Computed values

1. PbSb2O6-type CaSb2O6: PBE effective mass of electrons 0.41 m0